YInSe2 [R-3m] by DD-r2SCANH with spin-orbit coupling -> computed E_gap 1.40 eV